{"formula": "rutile O2Sn", "sg": "P42/mnm", "case": "V_{Sn} center, charge -1, spin 1/2, about C1 symmetry, nucleus: Sn with 6 O at 2.01 to 2.39 Å, 2.39 Å from the atom with the most spin", "xc": "PBEsol on HSE06 geometries", "remark": "the state is in doubt; the isotropic part lacks core polarization", "isotropic ¹¹⁹Sn hyperfine coupling a [MHz]": 129, "axial ¹¹⁹Sn hyperfine coupling b (A∥ = a + 2b) [MHz]": 1.33}